We ran DFT-r2SCAN on V2Au3N (P-3m1) and found that its bulk modulus is 174 GPa.
We ran DFT-r2SCAN on GaNi₂Hf₂Sb (I4̄2d, No. 122) and found that its bulk modulus is 143 GPa.
We ran r2SCAN+U on V₂MnSr₃O₈ (P2₁, No. 4) and found that its bulk modulus is 136 GPa.
We ran DFT-r2SCAN on Pb₃Ac (Pm3̄m, No. 221) and found that its bulk modulus is 49 GPa.
When Ga₃GeSbAs₂ (Imm2, No. 44) is calculated with r2SCAN+rVV10, the bulk modulus is 67 GPa.
We ran DFT-r2SCAN on V₃Ta₂Ge (R3̄m, No. 166) and found that its bulk modulus is 204 GPa.
When SrNiH3 (Pm-3m) is calculated with DFT-r2SCAN, the bulk modulus is 88 GPa.
When ordered ZnTe₀.₈Se₀.₂ (P3m1, No. 156) is calculated with r2SCAN+rVV10, the bulk modulus is 54 GPa.